compound, symmetry, case, theory, remark, result
rutile SnO2, P42/mnm, "Ag on Sn's site, charge 0, spin 1/2, about C2h symmetry, nucleus: Sn with 6 O at 2.02 to 2.07 Å, 3.21 Å from the atom with the most spin, mean of 2 alike", PBEsol on HSE06 geometries, -, Voronoi atomic spin population ρ 0.001 electrons
HfO2, #29, "Sc_Hf center, charge +1, spin 1, about C1 symmetry, nucleus: Hf with 7 O at 2.09 to 2.22 Å, 2.14 Å from the atom with the most spin", HSE06, "a lower, rearranged state exists; the electron may be partly the host's own", Voronoi atomic spin population ρ -0.013 electrons; local s-channel spin population (PAW-sphere projection) -0.001 electrons; Np↑ − Np↓ in the atom's PAW sphere -0.001 electrons; d-projected spin magnetization within the atom's PAW sphere -0.013 electrons